Simulation summary

r2SCAN meta-GGA run on hexagonal MoMnGaC (#186) finished: wavelength of the reflectance dip = 410 nm, reflectance R(λ_dip) = 46 %
r2SCAN meta-GGA run on monoclinic Sr4Rh3C5 (#12) finished: ε2^inter(3 eV) = 7.5, ε2^inter(5 eV) = 3.9